According to PET-OMat-S (machine-learned potential), rhombohedral intermetallic BaPt₃ (space group R-3m, No. 166) has a volume of 25 Å³/atom.